* RbScTl2I6 [R3], Mg_Tl (site 1 of 2), substitution level 1/6: PET-OMat-S (machine-learned potential) substitution energy E_sub 0.11 eV